DFT results

r²SCAN run on TaMoRh8 in Cmmm finished: near-Fermi-level density of states (DOS, window half-width ≈ 0.4 eV) = 1.075 states/eV per atom, Hill shear modulus = 136.5 GPa, Young's modulus E in the Hill approximation = 350.4 GPa, energy relative to the composition-weighted average of MoRh4 and TaRh4 in their I4/mmm forms = -13.55 meV per atom, Voigt-Reuss-Hill Poisson ratio ν_VRH = 0.283, polycrystalline longitudinal sound velocity = 5.941 km/s
r²SCAN run on HfSnS3Se in Imm2, (110) surface, film thickness 5.2 Å finished: theoretical minimum vertical band gap = 1.415 eV
PBEsol+DMFT run on Ti4RhCo in P4/mmm finished: maximum PM-phase persistent d-shell moment = 0.306 μB, largest instantaneous d-shell moment m_inst = 1.647 μB, quasiparticle mass renormalization = 1.312
r²SCAN run on RuCu3Al6 in P3m1, Al-site Sn (Sn_Al) (site 3 of 6), site fraction 1/24 finished: length of lattice vector a = 4.140 angstrom, unit-cell parameter c = 10.11 angstrom, mean dopant-site bond length (CN = 11) = 2.807 angstrom, relative change in volume per atom = 1.004 %
SevenNet-l3i5 (machine-learned potential) run on C14 Laves phase TaCo2, Ta-site Sc (Sc_Ta), site fraction 1/12 finished: substitutional energy = 0.1 eV
GGA-PBEsol run on BaPt4Pd8 in C2/m, neutral Pd antisite on the Pt site (Pd_Pt), relative to the pure elements, supercell of 26 atoms finished: defect formation energy = 0.2 eV
GGA-PBEsol run on Ru2CoNi2Al3 in R3m, (11-20) surface, film thickness 6.1 Å finished: near-Fermi-level density of states (DOS, window half-width ≈ 0.2 eV) = 0.904 states/eV per atom, spin polarization around the Fermi energy = -32.55 %, maximum spin magnetic moment on a single atom = 1.817 μB
r²SCAN run on PuRu in Pm-3m, (110) surface, film thickness 7.0 Å (remark: doubtful) finished: magnetic moment = 2.2 Bohr magnetons per atom